Calculated properties

formula, space group, method, Drude plasma frequency [eV], rms Fermi velocity ⟨v_F²⟩^(1/2) [×10⁵ m/s], electrical resistivity times electron MFP [×10⁻¹⁶ Ω m²], minimum plasma energy ħω_p [eV], largest intraband plasma frequency [eV], ρλ product along the best axis [×10⁻¹⁶ Ω m²]
Sr4CdZn, P4/mmm, r2SCAN, 3.09, 5.29, 30.3, 2.51, 3.34, 25.0
Y3InO, P-1, r2SCAN+rVV10, 1.02, 1.82, 91.3, 0.91, 1.15, 73.7
Ca3Ge, Cmcm, r2SCAN, 1.38, 3.41, 96.3, 0.79, 1.96, 51.9
Y3Fe2CoNi6, R-3m, r2SCAN, 2.65, 2.59, 21.9, 2.38, 3.12, 15.1
Ba2Mg3Zn2, C2/m, r2SCAN, 3.66, 4.88, 20.5, 2.59, 4.54, 14.5
La4C2S, C2/m, r2SCAN+rVV10, 2.52, 4.24, 35.1, 1.24, 3.22, 22.2
Ba3PdBi, P21/m, r2SCAN+rVV10, 0.57, 1.65, 278, 0.31, 0.77, 174
Ba4MgCd, P4/mmm, r2SCAN, 2.58, 3.95, 30.3, 1.03, 3.08, 21.8